First-principles data

r2SCAN meta-GGA run on orthorhombic Ag5Cu4(010) surface (space group Fmmm), 8.1 Å thick film finished: avg. NN distance r_NN = 2.611 Å, slab thickness between the outermost nuclei = 6.174 Å, shortest interatomic distance d_min = 2.380 Å
r2SCAN meta-GGA run on TaNi (space group P4/nmm), (001) surface, 17.3 Å film finished: avg. NN distance r_NN = 2.545 Å, slab thickness between the outermost nuclei = 15.31 Å, shortest interatomic distance d_min = 2.510 Å
GGA-PBEsol run on tetragonal LaSb2(100) surface (space group P4/nmm), 4.5 Å thick film finished: avg. NN distance r_NN = 3.068 Å, slab thickness between the outermost nuclei = 2.539 Å, shortest interatomic distance d_min = 2.988 Å
r2SCAN meta-GGA run on InGaAl2P2Sb2 (space group Cm), (010) surface, 8.3 Å film finished: avg. NN distance r_NN = 2.449 Å, slab thickness between the outermost nuclei = 7.384 Å, shortest interatomic distance d_min = 2.305 Å
HSE06 hybrid DFT run on tetragonal GeMgN2(110) surface (space group I-42d), 6.6 Å thick film finished: avg. NN distance r_NN = 1.855 Å, slab thickness between the outermost nuclei = 5.274 Å, shortest interatomic distance d_min = 1.732 Å
r2SCAN meta-GGA run on Pt5Zn2Al (space group Pbam), (100) surface, 10.8 Å film finished: avg. NN distance r_NN = 2.556 Å, slab thickness between the outermost nuclei = 9.750 Å, shortest interatomic distance d_min = 2.456 Å
r2SCAN+D3(BJ) run on monoclinic MoS5SeTa2 (space group Cm), 2D form, 2L finished: avg. NN distance r_NN = 2.443 Å, vertical distance between the top and bottom atoms = 9.411 Å, mean interlayer distance = 6.149 Å
GGA-PBEsol run on tetragonal MoPt5V4(110) surface (space group P4/mmm), 7.6 Å thick film finished: avg. NN distance r_NN = 2.585 Å, slab thickness between the outermost nuclei = 5.593 Å, shortest interatomic distance d_min = 2.520 Å